DFT results

With rev-vdW-DF2, we obtain for the reaction Co(acac)3(g) + SiH4(g) → CoSi(s) + 9/4 CH3CHCHC(CH3)O(g) + 15/4 CO(g) + 7/2 H2(g) (acac: acetylacetonate) (remark: this method missed its lab check, putting depositions too far uphill) a ZPE-uncorrected reaction energy (electronic energies only) of 5.11 eV, a reaction free energy at 200 °C with each gas at 1 bar of -1.20 eV, a reaction free energy at 300 °C with each gas at 1 bar of -2.35 eV and a reaction free energy at 400 °C with each gas at 1 bar of -3.50 eV.
Calculations on the reaction RhCl(CO)2(g) + Al(CH3)3(g) → Rh(s) + Al(CH3)2Cl(g) + 2 CO(g) + CH3(g) with r2SCAN+rVV10//rev-vdW-DF2 (remark: this method missed its lab check, putting depositions too far uphill) yield a ZPE-uncorrected reaction energy (electronic energies only) of 0.89 eV, a reaction free energy at 200 °C with each gas at 1 bar of -0.49 eV, a reaction free energy at 300 °C with each gas at 1 bar of -0.75 eV and a reaction free energy at 400 °C with each gas at 1 bar of -1.00 eV.
With RPBE//rev-vdW-DF2, we obtain for the reaction Co(iPr-dad)2(g) + 2 SiH2Cl2(g) → CoSi2(s) + 2 CH3CN(g) + 5 C2H2(g) + 2 HCN(g) + 7 H2(g) + 4 HCl(g) (iPr-dad: 1,4-diisopropyl-1,4-diazabutadiene) (remark: this method missed its lab check, putting depositions too far uphill) a ZPE-uncorrected reaction energy (electronic energies only) of 18.03 eV, a reaction free energy at 200 °C with each gas at 1 bar of 3.85 eV, a reaction free energy at 300 °C with each gas at 1 bar of 1.39 eV and a reaction free energy at 400 °C with each gas at 1 bar of -1.09 eV.
Calculations on the reaction Ru(chd)(CO)3(g) → Ru(s) + C6H6(g) + 3 CO(g) + H2(g) (chd: 1,3-cyclohexadiene) with r2SCAN+rVV10//rev-vdW-DF2 (remark: this method missed its lab check, putting depositions too far uphill) yield a ZPE-uncorrected reaction energy (electronic energies only) of 2.89 eV, a reaction free energy at 200 °C with each gas at 1 bar of -0.15 eV, a reaction free energy at 300 °C with each gas at 1 bar of -0.70 eV and a reaction free energy at 400 °C with each gas at 1 bar of -1.25 eV.